First-principles data

N12-SX predicts that ZrSi3C4 (P-4m2) has a computed smallest direct gap of 1.649 eV.

PBE0 gives tetragonal Sc2AlN3 (I4/mmm) (+1% biaxial strain parallel to (001)) a computed smallest direct gap of 2.201 eV.